Calculated properties

crystal, space group, system, functional, "interatomic distance d_B–C from the defect B, averaged over 3 adjacent C atoms [Å]", net μ_spin [μB]
4H-SiC, P63mc, "B on Si's site next to Sc on Si's site, 4H polytype, charge -1, Cs symmetry", r²SCAN, 1.724, 1